Simulation summary

| compound | space group | system | theory | result | experiment |
|---|---|---|---|---|---|
| MgIrRuCoC | Pmm2 | 2 + 2 superlattice | r2SCAN | atomic volume 12.3 Å^3/atom | - |
| TiRhCu4 | F-43m | - | PBEsol | aggregate compressional wave velocity VP 5.581 km/s; isotropic aggregate VS 2.780 km/s; elastic Debye temperature θD 402.1 K | - |
| L12 Al3Ti | Pm-3m | - | OFR2 | calculated bandgap energy 0.00 eV | Al3Ti (phase not stated): band gap 0 eV (metallic, no gap) |
| SiS2 | - | atomically thin sheet, 2L, θ = 0°, S aligned over a deeper S atom | PBEsol+D3(BJ) | interlayer binding energy of the bilayer 0.513 J/m2 | - |
| Bi2CoY | P4/nmm | - | PBEsol | atomic volume 23.1 Å^3/atom | - |
| Al2SbAs | Cmmm | superlattice period 3 + 3 | PBEsol | calculated bandgap energy 0.89 eV | - |
| Mo3Nb2Ta | Cmmm | - | OFR2 | average DOS within approximately ±0.4 eV of the Fermi level 0.733 states/eV per atom | - |
| AlRbAsH | R3m | - | WC | atomic volume 22.8 Å^3/atom | - |